Relaxed structures from a DFT study of a neutral Te atom on Si's site in clean Si(001)-2×1, strained by −1.5% in its plane

They can include metastable forms and reference structures, such as a clean host or a free molecule. Learned potentials proposed many of the starting structures, and made any amorphous part.

A slab (H32Si223Te), relaxed in r2SCAN+rVV10 with the first 64 atoms held:
256
Lattice="15.1441 0 0 0 15.1441 0 0 0 32.5" pbc="T T F"
H 1.122 1.893 6
H 2.664 1.893 6
H 4.908 1.893 6
H 6.45 1.893 6
H 8.694 1.893 6
H 10.236 1.893 6
H 12.48 1.893 6
H 14.022 1.893 6
H 1.122 5.679 6
H 2.664 5.679 6
H 4.908 5.679 6
H 6.45 5.679 6
H 8.694 5.679 6
H 10.236 5.679 6
H 12.48 5.679 6
H 14.022 5.679 6
H 1.122 9.465 6
H 2.664 9.465 6
H 4.908 9.465 6
H 6.45 9.465 6
H 8.694 9.465 6
H 10.236 9.465 6
H 12.48 9.465 6
H 14.022 9.465 6
H 1.122 13.251 6
H 2.664 13.251 6
H 4.908 13.251 6
H 6.45 13.251 6
H 8.694 13.251 6
H 10.236 13.251 6
H 12.48 13.251 6
H 14.022 13.251 6
Si 0 1.893 6.98
Si 3.786 1.893 6.98
Si 7.572 1.893 6.98
Si 11.358 1.893 6.98
Si 0 5.679 6.98
Si 3.786 5.679 6.98
Si 7.572 5.679 6.98
Si 11.358 5.679 6.98
Si 0 9.465 6.98
Si 3.786 9.465 6.98
Si 7.572 9.465 6.98
Si 11.358 9.465 6.98
Si 0 13.251 6.98
Si 3.786 13.251 6.98
Si 7.572 13.251 6.98
Si 11.358 13.251 6.98
Si 0 0 8.354
Si 3.786 0 8.354
Si 7.572 0 8.354
Si 11.358 0 8.354
Si 0 3.786 8.354
Si 3.786 3.786 8.354
Si 7.572 3.786 8.354
Si 11.358 3.786 8.354
Si 0 7.572 8.354
Si 3.786 7.572 8.354
Si 7.572 7.572 8.354
Si 11.358 7.572 8.354
Si 0 11.358 8.354
Si 3.786 11.358 8.354
Si 7.572 11.358 8.354
Si 11.358 11.358 8.354
Si 1.893 0 9.722
Si 5.679 0 9.73
Si 9.465 0 9.722
Si 13.251 0 9.73
Si 1.893 3.786 9.722
Si 5.679 3.786 9.73
Si 9.465 3.786 9.722
Si 13.251 3.786 9.73
Si 1.893 7.572 9.722
Si 5.679 7.572 9.73
Si 9.465 7.572 9.722
Si 13.251 7.572 9.73
Si 1.893 11.358 9.722
Si 5.679 11.358 9.73
Si 9.465 11.358 9.722
Si 13.251 11.358 9.73
Si 1.893 1.892 11.093
Si 5.679 1.893 11.106
Si 9.465 1.893 11.093
Si 13.251 1.893 11.106
Si 1.893 5.679 11.092
Si 5.679 5.679 11.106
Si 9.465 5.679 11.092
Si 13.251 5.679 11.106
Si 1.893 9.465 11.092
Si 5.679 9.465 11.106
Si 9.465 9.465 11.092
Si 13.251 9.465 11.106
Si 1.893 13.252 11.093
Si 5.679 13.251 11.106
Si 9.465 13.251 11.093
Si 13.251 13.251 11.107
Si 0.008 1.892 12.473
Si 3.778 1.892 12.474
Si 7.58 1.892 12.473
Si 11.35 1.893 12.474
Si 0.008 5.679 12.472
Si 3.778 5.679 12.474
Si 7.58 5.679 12.473
Si 11.35 5.679 12.473
Si 0.008 9.465 12.472
Si 3.778 9.466 12.474
Si 7.58 9.465 12.473
Si 11.35 9.466 12.473
Si 0.008 13.252 12.473
Si 3.778 13.252 12.474
Si 7.58 13.251 12.473
Si 11.35 13.252 12.474
Si 0.01 0 13.848
Si 7.581 0 13.849
Si 11.341 0 13.849
Si 0.017 3.785 13.846
Si 3.776 3.786 13.847
Si 7.589 3.785 13.847
Si 11.349 3.786 13.848
Si 0.009 7.572 13.847
Si 3.768 7.572 13.848
Si 7.581 7.572 13.847
Si 11.34 7.572 13.847
Si 0.017 11.358 13.846
Si 3.776 11.359 13.847
Si 7.589 11.358 13.847
Si 11.349 11.359 13.848
Si 3.771 0 13.85
Si 1.889 0 15.249
Si 5.677 0 15.2
Si 9.46 0 15.249
Si 13.247 0 15.196
Si 1.897 3.786 15.248
Si 5.683 3.784 15.194
Si 9.469 3.785 15.248
Si 13.257 3.785 15.194
Si 1.887 7.572 15.249
Si 5.674 7.572 15.196
Si 9.46 7.572 15.248
Si 13.246 7.572 15.193
Si 1.897 11.358 15.248
Si 5.683 11.36 15.194
Si 9.469 11.359 15.248
Si 13.257 11.359 15.194
Si 1.893 1.894 16.633
Si 5.682 1.895 16.563
Si 9.466 1.893 16.634
Si 13.252 1.893 16.56
Si 1.891 5.679 16.634
Si 5.677 5.677 16.557
Si 9.464 5.678 16.632
Si 13.252 5.678 16.556
Si 1.891 9.465 16.634
Si 5.677 9.467 16.557
Si 9.464 9.465 16.632
Si 13.252 9.466 16.556
Si 5.682 13.249 16.563
Si 1.893 13.251 16.633
Si 9.466 13.251 16.634
Si 13.252 13.251 16.56
Si 3.824 1.894 17.97
Si 7.538 1.897 17.977
Si 11.397 1.892 17.971
Si 15.106 1.894 17.971
Si 3.823 5.679 17.969
Si 7.531 5.675 17.968
Si 11.397 5.676 17.966
Si 15.104 5.679 17.971
Si 3.822 9.465 17.969
Si 7.531 9.47 17.968
Si 11.397 9.467 17.966
Si 15.104 9.466 17.971
Si 7.538 13.248 17.976
Si 3.824 13.25 17.97
Si 11.397 13.251 17.97
Si 15.106 13.251 17.971
Si 3.867 0 19.342
Si 7.541 0 19.346
Si 11.442 -0.001 19.345
Si 15.108 0 19.345
Si 3.82 3.787 19.344
Si 11.393 3.784 19.343
Si 15.061 3.786 19.346
Si 3.864 7.572 19.344
Si 7.527 7.572 19.332
Si 11.445 7.571 19.335
Si 15.107 7.572 19.345
Si 3.82 11.357 19.344
Si 11.394 11.359 19.343
Si 15.061 11.359 19.346
Si 7.499 3.79 19.355
Si 7.499 11.355 19.355
Si 1.92 0.001 20.6
Si 9.496 -0.001 20.604
Si 1.865 3.788 20.602
Si 9.448 3.793 20.617
Si 1.918 7.573 20.602
Si 9.487 7.571 20.572
Si 9.448 11.349 20.617
Si 1.865 11.358 20.602
Si 5.707 0.001 20.825
Si 13.281 0 20.832
Si 5.65 3.785 20.83
Si 13.219 3.785 20.83
Si 5.705 7.572 20.828
Si 13.277 7.572 20.829
Si 5.65 11.359 20.83
Si 13.219 11.359 20.83
Si 9.471 5.705 21.942
Si 9.47 9.437 21.942
Si 1.89 1.894 21.951
Si 9.467 1.891 21.958
Si 1.888 5.681 21.956
Si 1.889 9.466 21.954
Si 1.89 13.252 21.953
Si 9.467 13.251 21.958
Si 5.672 1.89 22.241
Si 13.245 1.892 22.246
Si 5.667 5.681 22.246
Si 13.238 5.678 22.241
Si 5.667 9.463 22.245
Si 13.238 9.466 22.241
Si 5.672 13.255 22.241
Si 13.246 13.252 22.247
Si 7.702 5.532 23.437
Si 7.702 9.612 23.437
Si 3.68 1.78 23.506
Si 11.254 1.78 23.518
Si 0.099 2.003 23.505
Si 7.667 1.995 23.499
Si 0.091 5.564 23.505
Si 3.677 5.794 23.514
Si 11.239 5.806 23.502
Si 11.238 9.341 23.501
Si 3.677 9.352 23.513
Si 0.092 9.577 23.503
Si 0.098 13.137 23.506
Si 7.667 13.149 23.499
Si 3.68 13.366 23.507
Si 11.254 13.366 23.519
Si 2.79 3.785 24.249
Si 10.352 3.79 24.225
Si 0.977 7.57 24.249
Si 2.792 11.361 24.25
Si 10.35 11.357 24.225
Si 0.989 15.142 24.248
Si 8.565 0 24.255
Si 3.201 0.001 25.006
Si 10.774 0.001 25.014
Si 0.578 3.784 25.002
Si 8.142 3.788 24.967
Si 3.189 7.573 25.01
Te 8.124 7.572 24.99
Si 0.579 11.356 25.002
Si 8.14 11.356 24.968
Si 10.869 7.574 25.077

A slab (H32Si223Te), relaxed in r2SCAN+rVV10 with the first 64 atoms held:
256
Lattice="15.1441 0 0 0 15.1441 0 0 0 32.5" pbc="T T F"
H 1.122 1.893 6
H 2.664 1.893 6
H 4.908 1.893 6
H 6.45 1.893 6
H 8.694 1.893 6
H 10.236 1.893 6
H 12.48 1.893 6
H 14.022 1.893 6
H 1.122 5.679 6
H 2.664 5.679 6
H 4.908 5.679 6
H 6.45 5.679 6
H 8.694 5.679 6
H 10.236 5.679 6
H 12.48 5.679 6
H 14.022 5.679 6
H 1.122 9.465 6
H 2.664 9.465 6
H 4.908 9.465 6
H 6.45 9.465 6
H 8.694 9.465 6
H 10.236 9.465 6
H 12.48 9.465 6
H 14.022 9.465 6
H 1.122 13.251 6
H 2.664 13.251 6
H 4.908 13.251 6
H 6.45 13.251 6
H 8.694 13.251 6
H 10.236 13.251 6
H 12.48 13.251 6
H 14.022 13.251 6
Si 0 1.893 6.98
Si 3.786 1.893 6.98
Si 7.572 1.893 6.98
Si 11.358 1.893 6.98
Si 0 5.679 6.98
Si 3.786 5.679 6.98
Si 7.572 5.679 6.98
Si 11.358 5.679 6.98
Si 0 9.465 6.98
Si 3.786 9.465 6.98
Si 7.572 9.465 6.98
Si 11.358 9.465 6.98
Si 0 13.251 6.98
Si 3.786 13.251 6.98
Si 7.572 13.251 6.98
Si 11.358 13.251 6.98
Si 0 0 8.354
Si 3.786 0 8.354
Si 7.572 0 8.354
Si 11.358 0 8.354
Si 0 3.786 8.354
Si 3.786 3.786 8.354
Si 7.572 3.786 8.354
Si 11.358 3.786 8.354
Si 0 7.572 8.354
Si 3.786 7.572 8.354
Si 7.572 7.572 8.354
Si 11.358 7.572 8.354
Si 0 11.358 8.354
Si 3.786 11.358 8.354
Si 7.572 11.358 8.354
Si 11.358 11.358 8.354
Si 1.893 0 9.721
Si 5.679 0 9.729
Si 9.465 0 9.722
Si 13.251 0 9.729
Si 1.893 3.786 9.723
Si 5.679 3.786 9.73
Si 9.465 3.786 9.722
Si 13.251 3.786 9.73
Si 1.893 7.572 9.722
Si 5.679 7.572 9.73
Si 9.465 7.572 9.722
Si 13.251 7.572 9.73
Si 1.893 11.358 9.723
Si 5.679 11.358 9.73
Si 9.465 11.358 9.722
Si 13.251 11.358 9.73
Si 1.893 1.892 11.092
Si 5.679 1.893 11.106
Si 9.465 1.893 11.092
Si 13.251 1.893 11.106
Si 1.893 5.679 11.092
Si 5.679 5.679 11.106
Si 9.465 5.679 11.093
Si 13.251 5.679 11.107
Si 1.893 9.465 11.092
Si 5.679 9.465 11.107
Si 9.465 9.465 11.093
Si 13.251 9.465 11.107
Si 1.893 13.253 11.092
Si 5.679 13.252 11.106
Si 9.465 13.252 11.093
Si 13.251 13.252 11.106
Si 0.008 1.891 12.473
Si 3.777 1.892 12.473
Si 7.58 1.892 12.473
Si 11.35 1.892 12.474
Si 0.008 5.679 12.474
Si 3.778 5.68 12.473
Si 7.58 5.678 12.473
Si 11.35 5.679 12.474
Si 0.009 9.465 12.474
Si 3.777 9.465 12.473
Si 7.58 9.465 12.473
Si 11.35 9.465 12.474
Si 0.008 13.253 12.473
Si 3.777 13.253 12.473
Si 7.58 13.252 12.473
Si 11.35 13.252 12.474
Si 3.776 0 13.85
Si 7.589 0 13.849
Si 11.348 0 13.85
Si 0.011 3.784 13.845
Si 3.768 3.785 13.845
Si 7.582 3.785 13.847
Si 11.341 3.786 13.847
Si 0.017 7.572 13.849
Si 3.776 7.572 13.848
Si 7.591 7.572 13.847
Si 11.35 7.572 13.848
Si 0.011 11.36 13.845
Si 3.768 11.36 13.845
Si 7.582 11.359 13.847
Si 11.341 11.359 13.847
Si 0.014 0 13.85
Si 1.896 0 15.25
Si 5.684 0 15.198
Si 13.253 0 15.201
Si 1.889 3.785 15.248
Si 5.673 3.784 15.192
Si 9.461 3.785 15.248
Si 13.249 3.783 15.191
Si 5.685 7.572 15.194
Si 9.471 7.572 15.249
Si 13.256 7.572 15.198
Si 1.889 11.359 15.248
Si 5.673 11.361 15.192
Si 9.461 11.359 15.248
Si 13.249 11.361 15.191
Si 9.469 0 15.251
Si 1.898 7.572 15.25
Si 1.891 1.893 16.635
Si 5.679 1.894 16.561
Si 9.464 1.893 16.636
Si 13.248 1.896 16.562
Si 1.892 5.677 16.634
Si 5.679 5.676 16.554
Si 9.469 5.677 16.632
Si 13.256 5.673 16.555
Si 1.892 9.467 16.634
Si 5.679 9.468 16.554
Si 9.469 9.467 16.632
Si 13.256 9.471 16.555
Si 13.248 13.249 16.563
Si 1.891 13.251 16.635
Si 5.679 13.25 16.561
Si 9.464 13.25 16.636
Si 3.823 1.89 17.97
Si 7.532 1.894 17.974
Si 11.393 1.897 17.976
Si 15.104 1.895 17.973
Si 3.826 5.675 17.967
Si 7.534 5.674 17.964
Si 11.403 5.669 17.966
Si 15.107 5.678 17.972
Si 3.826 9.468 17.967
Si 7.534 9.471 17.964
Si 11.404 9.474 17.966
Si 15.107 9.466 17.972
Si 11.393 13.246 17.976
Si 15.104 13.249 17.973
Si 3.823 13.253 17.971
Si 7.533 13.251 17.974
Si 3.82 0 19.349
Si 7.487 0 19.346
Si 11.39 0 19.343
Si 15.06 0 19.345
Si 3.865 3.783 19.344
Si 15.102 3.787 19.35
Si 3.816 7.572 19.336
Si 7.492 7.572 19.324
Si 11.421 7.572 19.318
Si 15.063 7.572 19.346
Si 3.865 11.361 19.344
Si 15.102 11.358 19.35
Si 7.544 3.787 19.35
Si 11.432 3.786 19.36
Si 7.544 11.357 19.35
Si 11.432 11.358 19.36
Si 9.457 7.572 20.544
Si 1.863 0 20.604
Si 9.435 0.001 20.599
Si 1.918 3.785 20.601
Si 9.487 3.792 20.633
Si 1.867 7.572 20.603
Si 1.918 11.358 20.601
Si 9.486 11.353 20.633
Si 5.649 0 20.837
Si 13.219 -0.001 20.829
Si 5.71 3.776 20.825
Si 13.276 3.792 20.842
Si 5.653 7.571 20.81
Si 13.229 7.572 20.834
Si 5.71 11.367 20.825
Si 13.276 11.352 20.843
Si 9.537 5.724 21.926
Si 9.536 9.421 21.927
Si 1.891 1.894 21.954
Si 9.458 1.884 21.964
Si 1.891 5.677 21.952
Si 1.892 9.467 21.954
Si 1.892 13.25 21.954
Si 9.459 13.262 21.964
Si 13.251 1.889 22.245
Si 5.647 5.682 22.224
Si 5.647 9.461 22.224
Si 13.251 13.254 22.245
Si 5.683 1.892 22.257
Si 13.23 5.683 22.257
Si 13.23 9.46 22.258
Si 5.683 13.251 22.256
Si 7.703 5.661 23.375
Si 7.702 9.481 23.376
Si 0.101 1.779 23.51
Si 7.675 1.753 23.528
Si 3.682 2.008 23.509
Si 11.257 1.987 23.51
Si 3.674 5.564 23.515
Si 11.234 5.725 23.525
Si 0.094 5.791 23.5
Si 0.094 9.351 23.502
Si 11.234 9.419 23.525
Si 3.675 9.582 23.517
Si 3.682 13.138 23.508
Si 11.257 13.158 23.51
Si 0.102 13.361 23.509
Si 7.675 13.39 23.528
Si 2.792 0.001 24.249
Si 0.986 3.788 24.249
Si 0.987 11.353 24.25
Si 10.35 0.001 24.274
Si 8.623 3.723 24.264
Si 2.788 7.573 24.253
Si 8.621 11.419 24.264
Si 10.822 3.834 24.913
Si 10.82 11.311 24.911
Si 3.199 3.783 25.013
Si 0.576 7.57 24.999
Te 8.27 7.571 25.036
Si 11.006 7.572 25.005
Si 3.2 11.364 25.014
Si 0.583 15.142 25.005
Si 8.136 -0.001 25.051

A slab (H32Si223Te), relaxed in r2SCAN+rVV10 with the first 64 atoms held:
256
Lattice="15.1441 0 0 0 15.1441 0 0 0 32.5" pbc="T T F"
H 1.122 1.893 6
H 2.664 1.893 6
H 4.908 1.893 6
H 6.45 1.893 6
H 8.694 1.893 6
H 10.236 1.893 6
H 12.48 1.893 6
H 14.022 1.893 6
H 1.122 5.679 6
H 2.664 5.679 6
H 4.908 5.679 6
H 6.45 5.679 6
H 8.694 5.679 6
H 10.236 5.679 6
H 12.48 5.679 6
H 14.022 5.679 6
H 1.122 9.465 6
H 2.664 9.465 6
H 4.908 9.465 6
H 6.45 9.465 6
H 8.694 9.465 6
H 10.236 9.465 6
H 12.48 9.465 6
H 14.022 9.465 6
H 1.122 13.251 6
H 2.664 13.251 6
H 4.908 13.251 6
H 6.45 13.251 6
H 8.694 13.251 6
H 10.236 13.251 6
H 12.48 13.251 6
H 14.022 13.251 6
Si 0 1.893 6.98
Si 3.786 1.893 6.98
Si 7.572 1.893 6.98
Si 11.358 1.893 6.98
Si 0 5.679 6.98
Si 3.786 5.679 6.98
Si 7.572 5.679 6.98
Si 11.358 5.679 6.98
Si 0 9.465 6.98
Si 3.786 9.465 6.98
Si 7.572 9.465 6.98
Si 11.358 9.465 6.98
Si 0 13.251 6.98
Si 3.786 13.251 6.98
Si 7.572 13.251 6.98
Si 11.358 13.251 6.98
Si 0 0 8.354
Si 3.786 0 8.354
Si 7.572 0 8.354
Si 11.358 0 8.354
Si 0 3.786 8.354
Si 3.786 3.786 8.354
Si 7.572 3.786 8.354
Si 11.358 3.786 8.354
Si 0 7.572 8.354
Si 3.786 7.572 8.354
Si 7.572 7.572 8.354
Si 11.358 7.572 8.354
Si 0 11.358 8.354
Si 3.786 11.358 8.354
Si 7.572 11.358 8.354
Si 11.358 11.358 8.354
Si 1.893 0 9.723
Si 5.679 0 9.729
Si 9.465 0 9.722
Si 13.251 0 9.729
Si 1.893 3.786 9.723
Si 5.679 3.786 9.729
Si 9.465 3.786 9.722
Si 13.251 3.786 9.73
Si 1.893 7.572 9.723
Si 5.679 7.572 9.729
Si 9.465 7.572 9.722
Si 13.251 7.572 9.73
Si 1.893 11.358 9.723
Si 5.679 11.358 9.729
Si 9.465 11.358 9.722
Si 13.251 11.357 9.729
Si 1.893 1.893 11.093
Si 5.68 1.893 11.105
Si 9.465 1.893 11.092
Si 13.251 1.893 11.106
Si 1.893 5.679 11.094
Si 5.68 5.679 11.106
Si 9.466 5.679 11.093
Si 13.251 5.679 11.106
Si 1.893 9.465 11.094
Si 5.68 9.465 11.106
Si 9.466 9.465 11.093
Si 13.251 9.465 11.106
Si 1.892 13.251 11.094
Si 5.68 13.251 11.105
Si 9.465 13.251 11.092
Si 13.249 13.25 11.104
Si 0.007 1.892 12.473
Si 3.78 1.893 12.472
Si 7.581 1.892 12.473
Si 11.35 1.893 12.474
Si 0.007 5.679 12.474
Si 3.78 5.68 12.473
Si 7.581 5.679 12.473
Si 11.35 5.68 12.474
Si 0.007 9.465 12.474
Si 3.78 9.466 12.473
Si 7.581 9.466 12.474
Si 11.35 9.466 12.474
Si 0.004 13.251 12.471
Si 3.78 13.251 12.473
Si 7.58 13.25 12.473
Si 11.349 13.251 12.473
Si 3.777 0 13.846
Si 7.589 -0.001 13.847
Si 11.347 0 13.848
Si 0.008 3.785 13.847
Si 3.772 3.786 13.846
Si 7.583 3.785 13.847
Si 11.341 3.786 13.848
Si 0.014 7.571 13.849
Si 3.779 7.573 13.847
Si 7.591 7.572 13.847
Si 11.35 7.573 13.848
Si 0.008 11.36 13.846
Si 3.775 11.359 13.849
Si 7.583 11.359 13.848
Si 11.342 11.359 13.848
Si 0.009 15.142 13.847
Si 13.249 0.002 15.201
Si 1.89 3.785 15.244
Si 5.677 3.784 15.196
Si 9.461 3.785 15.249
Si 13.246 3.786 15.197
Si 1.898 7.573 15.244
Si 5.686 7.574 15.196
Si 9.471 7.575 15.249
Si 13.253 7.574 15.2
Si 1.89 11.361 15.242
Si 5.68 11.359 15.2
Si 13.246 11.362 15.197
Si 1.894 15.138 15.239
Si 5.684 15.141 15.195
Si 9.468 15.142 15.249
Si 9.462 11.36 15.25
Si 1.881 1.886 16.619
Si 5.678 1.889 16.558
Si 9.463 1.891 16.633
Si 13.24 1.897 16.566
Si 1.893 5.679 16.627
Si 5.683 5.679 16.557
Si 9.469 5.68 16.631
Si 13.249 5.678 16.562
Si 1.893 9.469 16.624
Si 5.688 9.464 16.564
Si 9.47 9.467 16.636
Si 13.253 9.47 16.562
Si 1.899 13.251 16.63
Si 5.685 13.253 16.566
Si 9.466 13.251 16.637
Si 13.249 13.253 16.565
Si 3.81 1.87 17.949
Si 7.534 1.882 17.971
Si 11.383 1.898 17.983
Si 15.101 1.892 17.966
Si 3.825 5.677 17.963
Si 7.539 5.681 17.968
Si 11.393 5.677 17.976
Si 15.109 5.683 17.965
Si 3.823 9.475 17.959
Si 7.544 9.468 17.979
Si 11.399 9.479 17.975
Si 15.112 9.473 17.966
Si 3.828 13.244 17.973
Si 7.539 13.251 17.979
Si 11.393 13.252 17.978
Si 15.113 13.256 17.964
Si 15.067 0.002 19.342
Si 3.83 3.764 19.309
Si 7.534 3.783 19.332
Si 15.092 3.788 19.334
Si 3.814 7.58 19.324
Si 11.413 7.577 19.336
Si 15.075 7.578 19.336
Si 15.123 11.367 19.338
Si 3.818 15.137 19.345
Si 11.389 0.003 19.352
Si 11.41 3.792 19.368
Si 7.516 7.568 19.352
Si 3.879 11.353 19.354
Si 7.551 11.359 19.357
Si 11.435 11.366 19.363
Si 7.501 15.142 19.362
Si 1.898 3.781 20.593
Si 9.454 3.769 20.648
Si 1.875 7.585 20.602
Si 9.47 7.61 20.615
Si 1.928 11.363 20.605
Si 9.492 11.368 20.637
Si 1.866 15.142 20.608
Si 9.446 15.132 20.631
Si 13.226 0.002 20.824
Si 5.68 3.723 20.771
Si 13.268 3.796 20.831
Si 5.649 7.613 20.803
Si 13.239 7.587 20.821
Si 5.724 11.344 20.842
Si 13.298 11.375 20.822
Si 5.648 15.123 20.833
Si 1.872 5.68 21.928
Si 9.619 5.709 21.915
Si 1.881 1.897 21.95
Si 9.459 1.876 21.992
Si 1.918 9.472 21.959
Si 9.515 9.478 21.985
Si 1.902 13.252 21.961
Si 9.472 13.253 21.992
Si 5.447 5.646 22.067
Si 5.652 1.877 22.24
Si 13.253 1.896 22.23
Si 13.26 5.698 22.232
Si 13.288 9.482 22.222
Si 13.264 13.263 22.242
Si 5.714 9.461 22.28
Si 5.689 13.234 22.257
Si 7.631 1.661 23.51
Si 0.094 1.782 23.508
Si 3.663 2.005 23.503
Si 11.272 1.981 23.512
Si 3.621 5.551 23.518
Si 11.294 5.624 23.545
Si 0.103 5.8 23.497
Si 0.123 9.358 23.499
Si 7.735 9.379 23.515
Si 3.703 9.579 23.515
Si 11.315 9.597 23.48
Si 3.693 13.132 23.513
Si 11.281 13.154 23.514
Si 7.678 13.341 23.526
Si 0.11 13.364 23.508
Te 7.618 5.735 23.587
Si 8.779 3.491 24.2
Si 0.979 3.788 24.242
Si 8.615 11.371 24.229
Si 2.801 15.135 24.249
Si 10.369 15.132 24.243
Si 2.797 7.584 24.254
Si 0.997 11.361 24.253
Si 10.514 7.637 24.353
Si 0.591 0 25
Si 3.189 3.771 25.022
Si 10.9 3.786 25.038
Si 0.585 7.574 25
Si 3.208 11.357 25.011
Si 10.814 11.363 24.984
Si 8.167 15.092 25.04
Si 8.337 7.799 25.219
